{"compound": "4H-SiC channel with a BYO3 dielectric", "method": "r²SCAN with hybrid band edges", "remark": "a learned potential made the glass; this method failed a lab check: barrier for electrons", "conduction-band offset ΔEc (BYO3 minus 4H-SiC) [eV]": 1.45}
{"compound": "Fm-3m Cu(110) on Fm-3m SrS(100), fit 2", "method": "r²SCAN+rVV10 with HSE06 band edges", "remark": "this method failed a lab check: a barrier's change between two metals on one substrate", "barrier height ΦBn [eV]": 0.779, "barrier height ΦBp [eV]": 2.64}
{"compound": "Pbcn W2C(101) on P63/mmc Li3P(0001)", "method": "r²SCAN+rVV10 with HSE06 band edges", "remark": "this method failed a lab check: a barrier's change between two metals on one substrate", "barrier height ΦBn [eV]": -0.114, "barrier height ΦBp [eV]": 1.40}
{"compound": "hexagonal NbN (10-10)/cubic SrTiO3 (100) interface", "method": "r²SCAN+rVV10 with HSE06 band edges", "remark": "this method failed a lab check: a barrier's change between two metals on one substrate", "barrier height ΦBn [eV]": 0.546, "barrier height ΦBp [eV]": 2.79}
{"compound": "hexagonal HfB2 (0001)/trigonal MgCl2 (0001) interface", "method": "r²SCAN+rVV10 with HSE06 band edges", "remark": "this method failed a lab check: a barrier's change between two metals on one substrate", "barrier height ΦBn [eV]": 4.03, "barrier height ΦBp [eV]": 2.97}
{"compound": "fcc Au (111)/trigonal Mg3Nb6O11 (0001) interface", "method": "r²SCAN+rVV10 with HSE06 band edges", "remark": "this method failed a lab check: a barrier's change between two metals on one substrate", "barrier height ΦBn [eV]": 0.795, "barrier height ΦBp [eV]": 0.386}
{"compound": "fcc Cu (110)/wurtzite-stannite Cu2ZnSiS4 (010) interface", "method": "r²SCAN+rVV10 with HSE06 band edges", "remark": "this method failed a lab check: a barrier's change between two metals on one substrate", "barrier height ΦBn [eV]": 1.78, "barrier height ΦBp [eV]": 0.924}
{"compound": "fcc Au (110)/cubic Y3Al5O12 (110) interface", "method": "r²SCAN+rVV10 with HSE06 band edges", "remark": "this method failed a lab check: a barrier's change between two metals on one substrate", "barrier height ΦBn [eV]": 3.33, "barrier height ΦBp [eV]": 2.91}
{"compound": "P63/mmc Ti(0001) on Fm-3m NaBr(100), fit 2", "method": "r²SCAN+rVV10 with HSE06 band edges", "remark": "this method failed a lab check: a barrier's change between two metals on one substrate", "barrier height ΦBn [eV]": 0.583, "barrier height ΦBp [eV]": 4.75}
{"compound": "GaN channel with a BeSiO3 dielectric", "method": "r²SCAN with hybrid band edges", "remark": "a learned potential made the glass; this method failed a lab check: barrier for electrons", "conduction-band offset ΔEc (BeSiO3 minus GaN) [eV]": 4.30}
{"compound": "Pt (001)/ZrSiO4 (100)", "method": "r²SCAN+rVV10 with HSE06 band edges", "barrier height ΦBn [eV]": 2.87}
{"compound": "Pm-3m SmRh(100) on Fd-3m Si(100)", "method": "r²SCAN+rVV10 with HSE06 band edges", "remark": "this method failed a lab check: a barrier's change between two metals on one substrate; 4f levels left out", "barrier height ΦBn [eV]": 0.595, "barrier height ΦBp [eV]": 0.521}
{"compound": "hexagonal Ti2InN (0001)/cubic K2O (111) interface", "method": "r²SCAN+rVV10 with HSE06 band edges", "remark": "this method failed a lab check: a barrier's change between two metals on one substrate", "barrier height ΦBn [eV]": 2.56, "barrier height ΦBp [eV]": 0.654}
{"compound": "Cd on ZnS(001)", "method": "r²SCAN with HSE06 band edges", "remark": "this method failed a lab check: a barrier's change between two contacts on one III–V crystal; this method failed a lab check: a barrier's change between two nitrides or other such compounds on Si or Ge", "barrier height ΦBn [eV]": 1.67, "barrier height ΦBp [eV]": 1.69}
{"compound": "PtSi/Ga2AsSb (001) interface", "method": "r²SCAN with HSE06 band edges", "remark": "this method failed a lab check: a barrier's change between two contacts on one III–V crystal; this method failed a lab check: a barrier's change between two nitrides or other such compounds on Si or Ge", "barrier height ΦBn [eV]": 0.171, "barrier height ΦBp [eV]": 0.240}
{"compound": "cubic TaIr3 (100)/tetragonal ZrO2 (001) interface", "method": "r²SCAN+rVV10 with HSE06 band edges", "remark": "this method failed a lab check: a barrier's change between two metals on one substrate", "barrier height ΦBn [eV]": 1.57, "barrier height ΦBp [eV]": 4.13}